Simulation summary

Q: What does PBEsol on HSE06 geometries give for rhodium substituting for silicon (Rh<sub>Si</sub>) in β-trisilicon tetranitride (charge -1, spin 1, about C1 symmetry, nucleus: Rh with 4 N at 1.91 to 2.05 Å, part of the defect and with the most spin) (remark: transition-metal guests' couplings missed their lab check; the orbital term is left out, and may be large)?
A: The isotropic hyperfine constant a<sub>iso</sub> of rhodium-103 is 20.0 MHz and the anisotropic ¹⁰³Rh hyperfine constant b (A∥ = a + 2b) is 15.7 MHz.

Task: estimate the r²SCAN on HSE06 geometries result for Rh on Hf's site in monoclinic HfO2 (P21/c) (charge +2, spin 3/2, about C1 symmetry, nucleus: Rh with 6 O at 1.85 to 2.13 Å, part of the defect and with the most spin) (remark: transition-metal guests' couplings missed their lab check; a lower, rearranged state exists; the orbital term is left out, and may be large).
Answer: isotropic hyperfine constant a<sub>iso</sub> of rhodium-103 24.2 MHz and anisotropic ¹⁰³Rh hyperfine constant b (A∥ = a + 2b) -5.61 MHz

Task: estimate the PBEsol on HSE06 geometries result for rhodium substituting for indium (Rh<sub>In</sub>) in bixbyite diindium trioxide (charge +2, spin 1, on the In site with 6 O at a mean 2.18 Å, about Ci symmetry, nucleus: Rh with 6 O at 1.87 to 2.03 Å, part of the defect and with the most spin) (remark: transition-metal guests' couplings missed their lab check; the orbital term is left out, and may be large).
Answer: isotropic hyperfine constant a<sub>iso</sub> of rhodium-103 19.8 MHz and anisotropic ¹⁰³Rh hyperfine constant b (A∥ = a + 2b) -8.70 MHz